DFT results

formula; space group; system; functional; remark; static dielectric constant; expt.
gallium aluminum nitride GaAlN₂; P3m1, #156; -1% biaxial strain in the (0001) plane; GGA-PBEsol; -; 9; -
potassium tantalum oxide KTaO₃; Pm3̄m, #221; -; GGA-PBEsol; doubtful; 228; static permittivity = 242 (cubic perovskite)
O3-NaCoO₂; -; -; GGA-PBEsol; doubtful; 11; -
barium titanium tin oxide Ba₂TiSnO₆; Amm2, #38; +2.4% uniaxial strain along [100], other dimensions held; GGA-PBEsol; -; 33; -
barium strontium oxide BaSrO₂; R3̄m, #166; -3% biaxial strain in the (0001) plane; PBEsol+D3(BJ); -; 30; -
zirconium chloride ZrCl₄; P2/c, #13; +1.5% biaxial strain in the (010) plane, other dimensions held; PBE+D3(BJ); -; 6; -
TlSbO₂; P4mm, #99; -2.25% biaxial strain in the (001) plane, other dimensions held; PBE+D3(BJ); -; 17; -
wurtzite BeS; P63mc; at 5 GPa; GGA-PBE; -; 7; -